Q: What does DFT (PBEsol) give for TaMoFe4 (P-3m1) (+1.2% biaxial strain in the (0001) plane) (remark: doubtful)?
A: The net magnetization is 0.44 Bohr magnetons per atom.

Task: estimate the HSE06 hybrid DFT result for CoCu₂Sr₂O₂S₂ (I4/mmm, No. 139).
Answer: net magnetization 0.30 Bohr magnetons per atom